DFT results

Crystal  Symmetry  System  Method  Remark  Bulk resistivity at room temperature [micro-ohm cm]  measured
TiZr4Zn3 intermetallic  P4/mmm  -  DFT-PBEsol  -  71.3  -
calcium vanadium boride CaVB4  P6/mmm  -  DFT-r2SCAN  -  22.7  -
Ta4AlGa  I422  -  DFT-r2SCAN  doubtful  56.5  -
Cu2Zn3 intermetallic  P-3m1  -  DFT-PBEsol  -  10.7  Cu0.4Zn0.6 (alloy, γ, I-43m): resistivity 12 μΩ cm (298 K, approximate, read from composition curve)
RuNiIr  I4mm  -  DFT-r2SCAN  -  11.2  -
hafnium cobalt phosphide Hf4CoP  I422  -  DFT-PBEsol  doubtful  140.9  -
strontium cadmium silicide Sr2CdSi  Amm2  -  DFT-r2SCAN  doubtful  98.8  -
Cu3Ge  Pm-3m  -  DFT-r2SCAN  -  5.8  -
Mo4SiCN2  Pmm2  -  DFT-r2SCAN  -  31.3  -
cubic SiP2  -  -  DFT-r2SCAN  -  21.6  -
Zr4In2BN  P-3m1  -  DFT-r2SCAN  -  33.3  -
Ru2Ir intermetallic  P63/mmc  -  DFT-r2SCAN  -  7.7  -
LaAgAl6 intermetallic  P4/mmm  -  DFT-r2SCAN  -  26.4  -
CaIrCu intermetallic  Imma  -  DFT-PBEsol  -  50.7  -
YCu2In  Fm-3m  on the lattice of HfCu2In  DFT-r2SCAN  -  11.4  -
V5RhAl2 intermetallic  P-4m2  -  DFT-r2SCAN  doubtful  97.0  -
WRuIr2 intermetallic  Ama2  -  DFT-r2SCAN  -  11.9  -
ordered PdIn0.5Al0.5  Fm-3m  -  DFT-r2SCAN  -  9.7  -
ScPt2Al intermetallic  P63/mmc  on the lattice of ScPt2Sn  DFT-PBEsol  -  27.2  -
Sc3Rh2In3 intermetallic  P-62m  -  DFT-PBEsol  -  26.1  -
NiAs-type TiAs  -  at 8 GPa  DFT-r2SCAN  -  30.9  -
TaW2Nb2 intermetallic  I4/mmm  -  DFT-PBEsol  -  8.4  -
ZrHf2Ru  P4mm  -  DFT-r2SCAN  -  38.9  -
ScTiAuGa intermetallic  P4mm  on the lattice of ScTiIrGa  DFT-PBEsol  -  36.8  -